Computed values

According to M08-SO, CoSn2I6 (C2/m) (at the lattice parameters of CoPb2I6) has a largest local magnetic moment (spin contribution) of 2.674 μ_B.
According to DFT (r2SCAN), Zr4GaSnC2 (P-6m2) has an electrical resistivity at 300 K of 21 μΩ cm.
At the DFT (r2SCAN) level, Hf2ZrTiO8 (Cmm2) (-2.4% equibiaxial strain in (001)) shows a computed energy band gap of 3.1 eV.
According to DFT (PBEsol), Ba4N2HBr (R-3m) has an elastic stiffness c13 of 24.13 GPa, an elastic stiffness c33 of 65.14 GPa, an elastic stiffness c44 of 20.64 GPa, a Poisson's ratio (Voigt–Reuss–Hill average) of 0.285, a polycrystalline P-wave velocity of 3.497 km/s and a polycrystalline shear wave velocity of 1.916 km/s.